First-principles data

BeZnS2, slab cut parallel to the (010) plane, ~7 Å thick ({110} of the parent cubic lattice) | HSE06 | electron affinity 2.86 eV
CaZnGe in P-62m, (10-10) surface, 17.9 Å film | HISS (remark: doubtful: it includes the strain energy of another functional's geometry) | surface energy 1.12 J/m²
tetragonal ZrIr2Ni in P4/mmm, tetragonal, Co replacing Ni (CoNi), substituted fraction x = 1/8 | r2SCAN | substitution energy 0.40 eV
Ga4BP5 in R3m, neutral B vacancy, 40-atom cell | HSE06 (remark: doubtful) | net spin moment of the cell 1 μB
orthorhombic Ca6Zn5Sn in Immm, orthorhombic, neutral Ca vacancy (VCa) (next to 6 Ca, 2 Sn and 6 Zn), relative to the pure elements, supercell of 24 atoms | PBEsol | formation energy 1.53 eV
monoclinic Zr5C4N in C2/m, monoclinic, neutral Zr vacancy (VZr) (site 1 of 3), 30 atoms/cell | r2SCAN | density of states within about 0.4 eV of the Fermi level 0.307 states/eV per atom
tetragonal CrMn5Fe2 in I4/mmm, tetragonal | PBEsol+DMFT | largest lasting moment of a d shell in the paramagnet 2.559 μB | largest instantaneous moment of a d shell 3.067 μB
monoclinic Ti5InBi2 in C2/c, monoclinic, neutral In on the Bi site (InBi), 32 atoms/cell | r²SCAN+SOC | density of states within about 0.4 eV of the Fermi level 0.930 states/eV per atom
orthorhombic Ag2ZnSiS4 in Pmn21, orthorhombic, B replacing Si (BSi), substituted fraction x = 1/4 | mBEEF (remark: doubtful: it includes the strain energy of another functional's geometry) | substitution energy 1.92 eV
orthorhombic BaNiIrAs2 in F222, orthorhombic | r2SCAN | volume 21.0 Å³ per atom
cinnabar (HgS) in P3221, Pd substituting for Hg, 1 in 12 | LDA (remark: doubtful: it includes the strain energy of another functional's geometry) | substitution energy 0.50 eV
trigonal La3BiSe2 (10-10) in P-3m1, trigonal, 15.2 Å slab | r2SCAN | density of states within about 0.2 eV of the Fermi level 0.548 states/eV per atom